DFT results

Crystal, Space group, Theory, L* (CIELAB colour), CIELAB a*, CIE 1976 b* coordinate, Chroma C*
Ba2S6VZr, "Fm-3m, #225", r2SCAN meta-GGA, 62, -1, -3, 3